DFT results

| Crystal | Case | Theory | Shortest N_ads–Mo_surf bond distance [Å] |
|---|---|---|---|
| pyridine on clean Mo(110) | not dissociated, surface concentration 0.89E14 cm-2 | rev-vdW-DF2 | 2.09 |